First-principles data

When W at the Σ3 (111)[1-10] symmetric tilt grain boundary in fcc Ir (most stable site, one solute atom per 0.77 nm²) is calculated with DFT-r2SCAN, the shortest W-Ir distance from the solute is 2.70 Å, the Bader charge of the W solute is 1.37 e and the Voronoi volume of the W solute is 14.0 Å³.